extra H atom at an interstitial site near the amorphous Al2O3/amorphous InGaZn4O7 interface, 2.2 Å into the amorphous InGaZn4O7 from interface 1, bonded to 1 O at charge +1, bonded to 2 Ga at charge -1
functional: TASK
remark: one site in one model; a metastable level in HSE06; the glass itself may hold the carrier; the same calculation in HSE06 missed its lab check
0/-1 trap level above the valence band edge of amorphous InGaZn4O7: 0.66 eV